First-principles data

| Compound | Symmetry | Theory | Result |
|---|---|---|---|
| MnGeS4 | C2/m | r2SCAN+rVV10 | elastic tensor component C44 50.2 GPa; elastic tensor component C55 29.6 GPa; elastic tensor component C66 22.1 GPa; elastic tensor component C15 -9.7 GPa; elastic tensor component C25 -11.2 GPa; elastic tensor component C35 -43.8 GPa |
| Ti₁₁LaO₂₀ | P1̄ | r2SCAN+U | elastic tensor component C11 199 GPa; elastic tensor component C12 98.3 GPa; elastic tensor component C13 127 GPa; elastic tensor component C22 284 GPa; elastic tensor component C23 107 GPa; elastic tensor component C33 249 GPa |